DFT results

- H diffusion along the coincidence interface of Mo(110) with Ti(0001), matched at 15:14 surface cells, rotated by 0.4°, Ti strained by 1.4% and -0.6%: r²SCAN (remark: this method missed its lab check; an idealized interface; the defect probably lies lower away from the interface; a lower structure of the clean boundary exists) energy of the interstitial H above the most stable state of H there 0.00 eV